Computed values

Calculations on Rh2Ni (space group Cmcm) with r2SCAN yield a site moments (Ni) of 0.97 μB.
Calculations on GaPdSr (space group P63/mmc) with r2SCAN yield a resistivity times mean free path along worst axis of 19.8 ×10⁻¹⁶ Ω m².
With r²SCAN+U, we obtain for Ca2LaUO6 (space group Pc) a magnetic moment of 0.10 μB/atom.
Calculations on Pt2Ba6NBr3 (space group C2/m) with r²SCAN+rVV10 yield a states at Fermi level with spin-orbit coupling of 0.49 per eV per atom.
With r2SCAN, we obtain for FeMnB2 (space group Pmn21) a nearest neighbours (B–B) of 1.78 Å, a nearest neighbours (Fe–B) of 2.15 Å and a nearest neighbours (Mn–B) of 2.16 Å.
With r2SCAN, we obtain for HfZr3In2C2 (space group P3m1) an interband ε2 (3 eV) of 12 and an interband ε2 (5 eV) of 9.4.
Calculations on HgCa2O2Br2 (space group C2/m) with r2SCAN yield a bulk modulus of 47 GPa.
Calculations on Mo2Ru5AlB2 (space group P4/mbm) with r2SCAN yield a permittivity at 633 nm (ε1) of 7.4 and a permittivity at 633 nm (ε2) of 34.
With r2SCAN, we obtain for Fe2NpSi2 (space group I4/mmm) an absorption of a small sphere in water (400 to 700 nm) of 17 μm²/μm³ and an absorption of a small sphere in water (700 to 1350 nm) of 5.5 μm²/μm³.
Calculations on InZnPt (space group P-62m) with r2SCAN yield a volume of 17.6 Å³/atom.
Calculations on MnCsGe2Br8 (space group P-1) with r²SCAN+U+rVV10 shifted to the HSE06 gap yield a calculated onset above band gap of 0.13 eV, an onset of direct absorption at 10 per μm of 1.33 eV, a direct absorption at 589 nm of 8.5 per μm and an efficiency of an ideal solar cell 0.5 μm thick by direct absorption of 27.7 %.
With HSE06, we obtain for C12H21NO2 (space group P-1) a calculated band gap of 4.24 eV.
With r²SCAN+rVV10, we obtain for Ca8BiAs5 (space group I-4) a states at the Fermi level per eV per atom of its element (Ca 3d) of 0.25, a states at the Fermi level per eV per atom of its element (Bi 6s) of 0.004, a states at the Fermi level per eV per atom of its element (Bi 6p) of 2.21, a states at the Fermi level per eV per atom of its element (As 4s) of 0.006 and a states at the Fermi level per eV per atom of its element (As 4p) of 0.84.
Calculations on MgSc3C (space group P63/mmc) with r2SCAN yield a mean Bader charge (Sc) of 1.24 e, a mean Bader charge (Mg) of -1.33 e and a mean Bader charge (C) of -2.38 e.
With HSE06, we obtain for Sr5Ge2N6 (space group C2/c) a calculated least direct gap of 2.63 eV and a calculated band gap with spin-orbit coupling of 2.51 eV.
Calculations on IrHf4Si (space group P4/mcc) with r2SCAN yield an interband ε2 (0.5 eV) of 94, an interband ε2 (0.75 eV) of 50, an interband ε2 (1 eV) of 32, an interband ε2 (1.25 eV) of 36, an interband ε2 (1.5 eV) of 26 and an interband ε2 (2 eV) of 19.